crystal; space group; system; functional; density of states within about 0.2 eV of the Fermi level [states/eV per atom]; energy relative to the unstrained cell [meV/atom]; mean in-plane stress, positive in tension [GPa]
ordered In0.6Ga0.4As0.2Sb0.8; R3m; +1% (0001) biaxial strain, out-of-plane dimension fixed; WC; 0.049; 2.156; 1.071